formula	symmetry	method	ΔE (vs. C2/m phase) [meV per atom]
Fe3Mn	P-6m2	MACE-MPA-0 (machine-learned potential)	-21.28
alumina (Al2O3)	R3m	DFT-PBE	80.10